At the r²SCAN level, an O atom (bonded to 1 In, 1 Ga and 1 Zn; 3.76 Å from the defect) at an O vacancy (charge +2; the missing O was bonded to 1 Ga and 2 Zn; nearest metals Zn at 1.9 Å, Zn at 2.0 Å, Ga at 2.2 Å, Zn at 3.3 Å and Ga at 3.5 Å) in low-density amorphous InGaZnO4 (5.24 g/cm³) (remark: not checked against measurements; a learned potential made the glass; without the cell's charged background, about 0.2 eV higher per unit of positive charge; with the core hole its sign may differ) shows an initial-state ΔBE(O 1s) vs. the O mean in the defect-free film of -0.36 eV and an initial-state contribution to the O 1s binding energy shift, referenced to the same atom with no defect present of -0.19 eV.